Computed values

* SiSn in Fmmm, (001) slab, H-terminated 11.0 Å slab: rev-vdW-DF2 (remark: doubtful: it includes the strain energy of another functional's geometry) surface energy γ relative to the bulk crystal and gas-phase H₂ 0.879 J/m²
* Ge5Si in P21/m, (100) surface, 13.8 Å film, hydrogen-capped: MACE-MPA-0 (machine-learned potential) surface energy γ relative to the bulk crystal and gas-phase H₂ 0.401 J/m²
* tin germanide SnGe₂ in Imma, (110) slab, H-terminated 9.9 Å slab: PET-OMat-S (machine-learned potential) surface energy γ relative to the bulk crystal and gas-phase H₂ 0.304 J/m²
* tin germanide SnGe₃ in Pmm2, (110) slab, H-terminated 3.5 Å slab: DFT-r2SCAN surface energy γ relative to the bulk crystal and gas-phase H₂ 0.436 J/m²